Simulation summary

| Crystal | System | Theory | Remark | Result |
|---|---|---|---|---|
| Σ5 (210)[001] symmetric tilt grain boundary in rutile SnO2 | - | r²SCAN | may depend on the cell's size | largest cavity radius, center to nearest nucleus 2.26 Å |
| first transition state in the aqueous cleavage of the Si-O bond of Si(OH)-O at a corner of the prism Si6O9, on the edge between its two triangles, whose other corners bear H (a cluster model of SiO2) by water | 3 further explicit waters, in pure water, associative path; at this point: Si-O forms | ωB97M-V/SMD//B3LYP-D4 | - | WBI(Si–O_leaving) 0.69; intrinsic atomic orbital partial charge on the central silicon atom 1.91 e; IAO charge q(O) of the leaving atom -1.00 e; Wiberg index for the partially formed Si-O bond 0.16 |
| polar orthorhombic (Pca21) Hf0.5Zr0.5O2 with La on 6.25% of the cation sites, Sc on 6.25% of the cation sites and compensating vacancies on 3.12% of the O sites | stress-free, one quasi-random Hf14Zr14La2Sc2O62 cell, uniform polarization reversal with oxygen crossing the cation planes, through Pbcm | PBEsol | not checked against measurements; the polar phase is strongly distorted | ferroelectric switching barrier 154.2 meV per formula unit; energy of the switched state referenced to the as-built state, dopants staying on the same sites 54.2 meV per formula unit; spontaneous polarisation along c, taken as half the switched charge 71.9 μC/cm2 |
| amorphous 5:1:3 indium-gallium-zinc oxide | O atom (neighbours Zn at 1.88 Å (which has 3 O), Zn at 2.05 Å (5 O), In at 2.07 Å (4 O); H at 2.26 Å; 2.26 Å from the defect) at an O vacancy holding one H (charge -1; as H on metal; the missing O was bonded to 1 Ga and 2 Zn; nearest metals In at 1.6 Å, In at 1.8 Å, Zn at 1.9 Å, Zn at 3.5 Å and In at 3.6 Å) | r²SCAN | such values missed their lab check; a learned potential made the glass; it may ionize in a larger cell; metals trap two of the electrons, and in HSE06 such forms are almost never as stable as charge +1 | nuclear quadrupole coupling constant C_Q of ¹⁷O 4.88 MHz; quadrupolar asymmetry parameter ηQ 0.54 |
| gaseous Bi(NH2)3 | name: triamidobismuth | CCSD(T)//ωB97X-D3(BJ) | not checked against measurements; the ion is at best metastable | anion vertical detachment energy 0.90 eV |
| amorphous InGaZnO4 | O atom (bonded to 1 In, 1 Ga and 1 Zn; to 1 In, 1 Ga and 2 Zn without the defect; 3.01 Å from the defect) at interstitial H (charge -1; as H on metal; nearest metals Ga at 1.6 Å, Zn at 1.8 Å, Zn at 2.9 Å, Zn at 3.2 Å and Zn at 3.3 Å) | LAK on r2SCAN geometries | such values missed their lab check; a learned potential made the glass; the structure isn't a minimum in HSE06; usually not the lowest form at this charge | nuclear quadrupole coupling constant C_Q of ¹⁷O 5.17 MHz |
| clean (-111)-oriented monoclinic ZrO2 surface | surface Zr atom (bonded to 6 O, and to N of the adsorbate; 0.8 Å below the adsorbate-free surface's top heavy atom) beside intact adsorbed SiMe2(NMe2)2, areal coverage of 0.75 per square nanometer | r2SCAN+rVV10 | - | d_min(Zr–O) 2.01 Å; maximum bond distance r_max(Zr–O) 2.29 Å; surface–adsorbate Zr–N bond length 2.54 Å |
| a shorted capacitor of tetragonal (P4mm) BaTiO3 (001) between SrO-ended SrRuO3(001) electrodes | 17 cation planes thick, ending in TiO2, at -2% biaxial strain, cubic perovskite SrRuO3 strained to fit the film, abrupt single-domain model, planes counted from the interface that the polarization points away from | r2SCAN+rVV10 | not checked against measurements | out-of-plane component of the cation–anion relative polar displacement for cation layer 13 0.15 Å; out-of-plane component of the cation–anion relative polar displacement for cation layer 14 0.13 Å; out-of-plane component of the cation–anion relative polar displacement for cation layer 15 0.15 Å; out-of-plane component of the cation–anion relative polar displacement for cation layer 16 0.13 Å; out-of-plane component of the cation–anion relative polar displacement for cation layer 17 0.12 Å |
| gaseous TaMeCl3 | name: trichloro(methyl)tantalum | PBE0-D3(BJ)//ωB97X-D3(BJ) | not checked against measurements; a ground state's spin is unsure | EA_ad 1.36 eV; anion vertical detachment energy 1.82 eV |
| SiO2 on the polar planes of SiC (4H polytype, model 2) | O atom (bonded to 2 Si at 1.63 to 1.64 Å with an angle of 125°; 3.1 Å from the defect's centre; 2.6 Å into the amorphous SiO2 from the interface at the Si face (0001) of 4H-SiC) at a Si dangling bond (backed by three C) with added F (charge 0; 0.1 Å into the 4H-SiC from the interface at the Si face (0001) of 4H-SiC) in a stack | HSE06 ΔSCF | atoms' shifts narrowly missed their lab check; one small model of the interface | defect-induced shift in the O 1s binding energy of the same atom -0.13 eV |
| MoF5* + B* → MoF4* + BF* on Mo(110) (23.2 B/nm² precoverage) | lateral cell area: 1.12 nm² | optB88-vdW//rev-vdW-DF2 | the same calculation in rev-vdW-DF2 missed its lab check on clean surfaces' barriers; a ligand has nearly left the adsorbed molecule; the barrier may be too high, as the path starts above the reactants' lowest state; only an estimate, as no saddle converged | activation energy relative to the separately adsorbed reactants 1.34 eV |
| the gas-phase dissociative electron attachment e⁻ + ZrF3(NH2) → ZrF2(NH2)⁻ + F | - | PBE0-D3(BJ)//ωB97X-D3(BJ) | not checked against measurements | thermochemical threshold at 0 K 6.00 eV |